r²SCAN-D4//ωB97X-D3(BJ) predicts that the gas-phase dissociative ionization e⁻ + Mo(CO)(PMe3) → Mo(PMe3) + CO⁺ + 2 e⁻ (remark: not checked against measurements; a ground state's spin is unsure) has a thermochemical threshold at 0 K of 15.70 eV.
r²SCAN-D4//ωB97X-D3(BJ) gives the gas-phase dissociative electron attachment e⁻ + 4-FC6H4NH2 → C6H6N⁻ (SMILES Nc1cc[c]cc1) + F (parent molecule: 4-fluoroaniline) (remark: not checked against measurements) a thermochemical threshold at 0 K of 4.54 eV.
r²SCAN-D4//ωB97X-D3(BJ) gives the gas-phase dissociative ionization e⁻ + GeCl(OH)2 → GeCl(OH)⁺ + OH + 2 e⁻ (remark: not checked against measurements) a thermochemical threshold at 0 K of 12.03 eV.
ωB97M-V//ωB97X-D3(BJ) predicts that dissociative electron attachment to gas-phase AlF3(C2H4) producing AlF3⁻ and C2H4 (remark: not checked against measurements) has a thermochemical threshold at 0 K of -0.12 eV.
B2GP-PLYP-D3(BJ)//ωB97X-D3(BJ) gives the gas-phase dissociative electron attachment e⁻ + HfCp(OMe) → HfCp + OCH3⁻ (remark: not checked against measurements; spin-contaminated) a thermochemical threshold at 0 K of 3.89 eV.
ωB97M-V//ωB97X-D3(BJ) gives the reaction SiF3(NCO)(g) + e⁻ → SiF3⁺(g) + NCO(g) + 2e⁻ (remark: not checked against measurements) a thermochemical threshold at 0 K of 14.52 eV.
B2GP-PLYP-D3(BJ)//ωB97X-D3(BJ) gives the gas-phase dissociative ionization e⁻ + RuCpH(CO)2 → RuH(CO)2⁺ + Cp + 2 e⁻ (remark: not checked against measurements) a thermochemical threshold at 0 K of 12.41 eV.
r²SCAN-D4//ωB97X-D3(BJ) gives the gas-phase DEA reaction SnF(OH)2 + e⁻ → Sn(OH)2 + F⁻ (remark: not checked against measurements) a thermochemical threshold at 0 K of -0.21 eV.
B2GP-PLYP-D3(BJ)//ωB97X-D3(BJ) gives the reaction ScCl2(SH)(g) + e⁻ → ScCl2⁺(g) + SH(g) + 2e⁻ (remark: not checked against measurements) a thermochemical threshold at 0 K of 11.12 eV.
B2GP-PLYP-D3(BJ)//ωB97X-D3(BJ) predicts that the gas-phase DEA reaction InCl2(NiPr2) + e⁻ → InCl(NiPr2) + Cl⁻ (remark: not checked against measurements) has a thermochemical threshold at 0 K of 0.22 eV.
r²SCAN-D4//ωB97X-D3(BJ) gives the gas-phase dissociative ionization e⁻ + InCl(NH2)2 → In(NH2)2⁺ + Cl + 2 e⁻ (remark: not checked against measurements) a thermochemical threshold at 0 K of 10.73 eV.
r²SCAN-D4//ωB97X-D3(BJ) predicts that the Br⁻ + AsBr2⁺ ion-pair channel of gas-phase AsBr3 under electron impact (remark: not checked against measurements) has a thermochemical threshold at 0 K of 7.66 eV.
r²SCAN-D4//ωB97X-D3(BJ) predicts that the gas-phase dissociative electron attachment e⁻ + CoCp(N2) → Co(N2) + Cp⁻ (remark: not checked against measurements; a ground state's spin is unsure) has a thermochemical threshold at 0 K of 2.12 eV.
ωB97M-V//ωB97X-D3(BJ) gives the gas-phase ion-pair formation e⁻ + Ir(EtCp)(CO) → Ir(EtCp)⁻ + CO⁺ + e⁻ (remark: not checked against measurements; a ground state's spin is unsure) a thermochemical threshold at 0 K of 15.93 eV.
ωB97M-V//ωB97X-D3(BJ) gives the gas-phase dissociative electron attachment e⁻ + GeMe(OMe)3 → GeMe(OMe)2 + OCH3⁻ (remark: not checked against measurements) a thermochemical threshold at 0 K of 2.45 eV.
PBE0-D3(BJ)//ωB97X-D3(BJ) gives the gas-phase dissociative electron attachment e⁻ + ZrCl4(SMe2) → ZrCl4⁻ + Me2S (remark: not checked against measurements) a thermochemical threshold at 0 K of -0.78 eV.
r²SCAN-D4//ωB97X-D3(BJ) predicts that the gas-phase dissociative electron attachment e⁻ + ZrCl3(NMe2) → ZrCl2(NMe2) + Cl⁻ (remark: not checked against measurements) has a thermochemical threshold at 0 K of 1.45 eV.
CCSD(T)//ωB97X-D3(BJ) gives the gas-phase dissociative electron attachment e⁻ + BF2Cl → BFCl⁻ + F (remark: not checked against measurements) a thermochemical threshold at 0 K of 5.81 eV.
r²SCAN-D4//ωB97X-D3(BJ) gives the gas-phase dissociative electron attachment e⁻ + SiH3(CH2Ph) → SiH2(CH2Ph)⁻ + H (remark: not checked against measurements) a thermochemical threshold at 0 K of 2.32 eV.
B2GP-PLYP-D3(BJ)//ωB97X-D3(BJ) gives the gas-phase dissociative electron attachment e⁻ + BCl2(SMe) → BCl(SMe)⁻ + Cl (remark: not checked against measurements) a thermochemical threshold at 0 K of 4.02 eV.
B2GP-PLYP-D3(BJ)//ωB97X-D3(BJ) gives the gas-phase dissociative ionization e⁻ + GeMe3Cl → GeMe3 + Cl⁺ + 2 e⁻ (remark: not checked against measurements) a thermochemical threshold at 0 K of 17.36 eV.
PBE0-D3(BJ)//ωB97X-D3(BJ) gives the gas-phase dissociative electron attachment e⁻ + GaMe2(NEtMe) → GaMe(NEtMe) + CH3⁻ (remark: not checked against measurements) a thermochemical threshold at 0 K of 3.25 eV.
B2GP-PLYP-D3(BJ)//ωB97X-D3(BJ) predicts that dissociative electron attachment to gas-phase ZnCl(OAc) forming OAc⁻ and ZnCl (remark: not checked against measurements) has a thermochemical threshold at 0 K of 1.16 eV.
PBE0-D3(BJ)//ωB97X-D3(BJ) predicts that the gas-phase dissociative ionization e⁻ + 4-NCC6H4NH2 → C6H6N (SMILES Nc1cc[c]cc1) + CN⁺ + 2 e⁻ (parent molecule: 4-aminobenzonitrile) has a thermochemical threshold at 0 K of 19.98 eV.
ωB97M-V//ωB97X-D3(BJ) predicts that the gas-phase dissociative ionization e⁻ + PH(NHMe)2 → PH(NHMe) + NHMe⁺ (rearranged) + 2 e⁻ (remark: not checked against measurements) has a thermochemical threshold at 0 K of 9.10 eV.
ωB97M-V//ωB97X-D3(BJ) predicts that the gas-phase dissociative electron attachment e⁻ + SiMe3Cl → SiMe2Cl⁻ + CH3 (remark: not checked against measurements) has a thermochemical threshold at 0 K of 2.44 eV.
r²SCAN-D4//ωB97X-D3(BJ) gives the gas-phase dissociative electron attachment e⁻ + GeH3(iBu) → GeH3⁻ + iBu (remark: not checked against measurements) a thermochemical threshold at 0 K of 1.35 eV.
PBE0-D3(BJ)//ωB97X-D3(BJ) gives the gas-phase dissociative ionization e⁻ + EtCOOH → CH3CH2CO + OH⁺ + 2 e⁻ (parent molecule: propionic acid) a thermochemical threshold at 0 K of 17.57 eV.
r²SCAN-D4//ωB97X-D3(BJ) gives the gas-phase dissociative ionization e⁻ + SiF3(acac) → SiF2(acac) + F⁺ + 2 e⁻ (acac: acetylacetonato) (remark: not checked against measurements) a thermochemical threshold at 0 K of 22.52 eV.
ωB97M-V//ωB97X-D3(BJ) gives the gas-phase dissociative electron attachment e⁻ + RhCp(PMe3) → Rh(PMe3) + Cp⁻ (remark: not checked against measurements; a ground state's spin is unsure) a thermochemical threshold at 0 K of 1.11 eV.
CCSD(T)//ωB97X-D3(BJ) predicts that the H⁻ + AsH⁺ ion-pair channel of gas-phase AsH2 under electron impact (remark: not checked against measurements) has a thermochemical threshold at 0 K of 11.72 eV.
B2GP-PLYP-D3(BJ)//ωB97X-D3(BJ) gives the gas-phase dissociative electron attachment e⁻ + FeCl(CO) → FeCl⁻ + CO (remark: not checked against measurements; spin-contaminated) a thermochemical threshold at 0 K of -0.18 eV.